formula, symmetry, method, Debye temperature from elastic wave velocities [K]
Nb11Ni, Immm, DFT (PBEsol), 269.1
ordered In₀.₂₅Al₀.₇₅As₀.₅Sb₀.₂₅P₀.₂₅, "Pm, no. 6", PET-MAD-S 1.6 (machine-learned potential), 318.4